Calculated properties

Within r2SCAN, HfTiN2 (P-3m1) (with the lattice vectors of HfMoN2) is found to have a density of states at the Fermi level of 0.535 states/eV per atom and an average vF of 4.096 10⁵ m/s.